DFT results

[SevenNet-0 (machine-learned potential)] WP2 (Cmc21), (100) surface, 9.5 Å film: surface energy = 1.4 J/m²
[DFT-PBE] phenacite-type Ge3N4(0001) slab, 6.2 Å thick film: surface energy = 1.9 J/m²
[PET-MAD-S 1.6 (machine-learned potential)] MgInAl2Si2 (Pmn21): shear modulus (Hill average) = 18.94 GPa, Young's modulus (Hill average) = 51.89 GPa
[revPBE] W2MoO9 (Cmmm) (remark: doubtful: it includes the strain energy of another functional's geometry): formation energy = -1.9 eV per atom
[DFT-PBE] ordered Ta1.5Nb0.5VAs0.5P2.5 (Cm) (remark: doubtful: it includes the strain energy of another functional's geometry): energy of mixing from Ta3Nb3AsP5 and Ta3V3AsP5 in the Cm structure = 10.82 meV/atom
[r2SCANh] Au4PbGe (I-4m2): theoretical band gap = 0.0 eV
[RPBE] modified-fluorite RuO2(001) slab, 9.6 Å thick film: theoretical band gap = 0.0 eV [measured: bulk RuO2 (rutile, P42/mnm): band gap = 0 eV (metallic, no gap)]
[PBE+D4+U] ordered Hg0.5Zn0.5Cl2, freestanding sheet: electron affinity = 5.0 eV